Calculated properties

Within DFT-r2SCAN, the (20-21) facet of SrNi2Pt3 [P6/mmm, no. 191] is found to have a specific surface energy of 1.6 J/m^2.

Within DFT-r2SCAN, interstitial O in In2Mo3O12 [Pbcn] is found to have a binding energy Eb of one inserted O atom of -1.06 eV, a volume change on inserting one O atom of -35.5 Å³ and a difference in total cell magnetic moment (with minus without one interstitial O atom) of 0.00 Bohr magnetons.